Computed values

| Crystal | Symmetry | Functional | Result |
|---|---|---|---|
| LaBiO$_3$ | R3c, No. 161 | PBE | formation energy -2.29 eV per atom |
| KNCO | R3m, No. 160 | PBEsol | computed smallest direct gap 4.684 eV |